According to rev-vdW-DF2 on r²SCAN+rVV10 geometries, the reaction Se-Se + CH3OH → Se-OCH3 + H-Se of one molecule with one Se-Se bond in GeSe2 in the amorphous state (at one 2.34 Å bond picked as typical, with the attacked Se bonded to 1 Se and 1 Ge, and the leaving Se to 1 Se and 1 Ge at an angle of 98° to the bond) (remark: not checked against measurements; a learned potential made the glass; counted from a lower form of the glass) has an energy of the pre-reaction complex relative to the gas-phase molecule and the bare glass of -0.52 eV. At the r²SCAN on r²SCAN+rVV10 geometries level, the reaction W-O + H2S → W-SH + H-O of one molecule with one W-O bond in WO3 in the amorphous state (at one 1.81 Å bond picked as typical, with the attacked W bonded to 4 O, and the leaving O to 2 W at an angle of 124° to the bond) (remark: not checked against measurements; a learned potential made the glass; its cells are open ones, with large voids; the search is unsure in glasses with a metal) shows an energy of the pre-reaction complex relative to the gas-phase molecule and the bare glass of -0.27 eV. At the PBE0-D3(BJ) on r²SCAN+rVV10 geometries level, the reaction Zn-O + H2 → Zn-H + H-O of one molecule with one Zn-O bond in Zn2SiO4 in the amorphous state (at one 2.01 Å bond picked for a low product, with the attacked Zn bonded to 5 O, and the leaving O to 1 Si and 2 Zn at angles of 95° and 140° to the bond) (remark: not checked against measurements; a learned potential made the glass; the search is unsure in glasses with a metal) shows an energy of the pre-reaction complex relative to the gas-phase molecule and the bare glass of -0.13 eV. According to PBE0-D3(BJ) on r²SCAN+rVV10 geometries, the reaction S-S + CH3OH → S-OCH3 + H-S of one molecule with one S-S bond in GeS2 in the amorphous state (at one 2.05 Å bond picked as typical, with the attacked S bonded to 1 S and 1 Ge, and the leaving S to 1 S and 1 Ge at an angle of 93° to the bond) (remark: not checked against measurements; a learned potential made the glass) has an energy of the pre-reaction complex relative to the gas-phase molecule and the bare glass of -0.30 eV. At the rev-vdW-DF2 on r²SCAN+rVV10 geometries level, the reaction Ti-O + H2 → Ti-H + H-O of one molecule with one Ti-O bond in amorphous SrTiO3 (at one 1.8 Å bond picked as typical, with the attacked Ti bonded to 4 O, and the leaving O to 1 Ti and 4 Sr at angles of 83°, 86°, 106° and 120° to the bond) (remark: not checked against measurements; a learned potential made the glass; the search is unsure in glasses with a metal) shows an energy of the pre-reaction complex relative to the gas-phase molecule and the bare glass of -0.09 eV. At the rev-vdW-DF2 on r²SCAN+rVV10 geometries level, the reaction Si-O + HCl → Si-Cl + H-O of one molecule with one Si-O bond in low-density amorphous SiO2 network (at one 1.62 Å bond picked for a low transition state, with the attacked Si bonded to 4 O, and the leaving O to 2 Si at an angle of 129° to the bond) (remark: not checked against measurements; the glass is a bond-switching model) shows an energy of the pre-reaction complex relative to the gas-phase molecule and the bare glass of -0.32 eV. According to r²SCAN+rVV10, the reaction B-O + CH3OH → B-OCH3 + H-O of one molecule with one B-O bond in B- and P-doped silica glass with B:P:Si = 3:2:14 (simulated as Si28B6P4O75) (at one 1.35 Å bond picked as typical, with the attacked B bonded to 3 O, and the leaving O to 1 B and 1 Si at an angle of 149° to the bond) (remark: not checked against measurements; the glass is a bond-switching model; the energy may include a settling of the glass) has an energy of the pre-reaction complex relative to the gas-phase molecule and the bare glass of -0.09 eV. At the r²SCAN on r²SCAN+rVV10 geometries level, the reaction Zn-O + NH3 → Zn-NH2 + H-O of one molecule with one Zn-O bond in amorphous InGaZnO4 (at one 1.97 Å bond picked as typical, with the attacked Zn bonded to 5 O, and the leaving O to 1 Ga, 1 Zn and 1 In at angles of 99° and 126° to the bond) (remark: not checked against measurements; a learned potential made the glass; other bonds change too; the search is unsure in glasses with a metal) shows an energy of the pre-reaction complex relative to the gas-phase molecule and the bare glass of 1.10 eV. At the PBE0-D3(BJ) on r²SCAN+rVV10 geometries level, the reaction Si-O + H2S → Si-SH + H-O of one molecule with one Si-O bond in fluorosilicate glass (SiOF) with 7% F (modelled as Si36F8O68) (at one 1.63 Å bond picked for a low product, with the attacked Si bonded to 4 O, and the leaving O to 2 Si at an angle of 128° to the bond) (remark: not checked against measurements; the glass is a bond-switching model) shows an energy of the pre-reaction complex relative to the gas-phase molecule and the bare glass of 0.05 eV.